| Compound | Space group | Functional | Remark | Mixing enthalpy with respect to Pna21 ZnGeN2 and Pna21 CdGeN2 [meV/atom] |
|---|---|---|---|---|
| ZnCdGe2N4 | Pc | PBEsol0 | doubtful: it includes the strain energy of another functional's geometry | 15.84 |